DFT results

K2Te (P4/nmm) by SG4 → calculated direct band gap 1.844 eV